Compound; Space group; System; Method; Remark; Result
tetragonal CoHfSi; P4/nmm, no. 129; -; DFT-LDA; -; DOS within ~0.2 eV of E_F 0.759 states/eV per atom
hexagonal MnTaGe; P-62m, no. 189; -; DFT (r2SCAN); -; "DOS within ~0.2 eV of E_F 0.541 states/eV per atom; spin polarization ratio near the Fermi energy 1.74 %; largest atomic spin magnetic moment 3.302 μB"
tetragonal Ag₄Pd₂Ba; I4/mmm, no. 139; -; DFT (PBEsol); -; "DOS within ~0.2 eV of E_F 0.342 states/eV per atom; Voigt–Reuss–Hill shear modulus 29.39 GPa; modulus of elasticity (Hill average) 79.93 GPa; elastic stiffness constant C11 122.7 GPa; elastic stiffness constant C12 100.9 GPa; elastic stiffness constant C13 60.42 GPa"
tetragonal Ru₃NbGe₂(101) surface; P4/mmm, no. 123; 5.7 Å thick; DFT (r2SCAN); -; DOS within ~0.2 eV of E_F 0.676 states/eV per atom
PtAg2Cu4; R3m; (11-20) surface, 4.1 Å film; hybrid DFT (HSE06); -; DOS within ~0.2 eV of E_F 0.369 states/eV per atom
orthorhombic Zn₃Ca₂(100) surface; Immm, no. 71; 6.6 Å thick; BLYP; -; DOS within ~0.2 eV of E_F 0.616 states/eV per atom
CrPdP; P-62m; (10-10) surface, 10.9 Å film; HISS; -; "DOS within ~0.2 eV of E_F 0.192 states/eV per atom; spin polarization ratio near the Fermi energy 8.63 %; largest atomic spin magnetic moment 3.682 μB"
tetragonal Al₂Ni₂Sc; P4/nmm, no. 129; -; DFT-LDA; -; DOS within ~0.2 eV of E_F 0.670 states/eV per atom
tetragonal RhV(101) surface; P4/mmm, no. 123; 6.5 Å thick; DFT (PBEsol); -; DOS within ~0.2 eV of E_F 1.264 states/eV per atom
Ca4RhAg3; R-3m; (10-10) surface, 7.3 Å film; HSEsol; doubtful; DOS within ~0.2 eV of E_F 0.321 states/eV per atom
SrAg2SbAs; P4/nmm; (100) surface, 9.2 Å film; DFT (r2SCAN); -; DOS within ~0.2 eV of E_F 0.526 states/eV per atom
trigonal Ga₂NbZr₃C₂(11-20) surface; P3m1, no. 156; 6.5 Å thick; r2SCAN+D3(BJ)+SOC; -; DOS within ~0.2 eV of E_F 0.587 states/eV per atom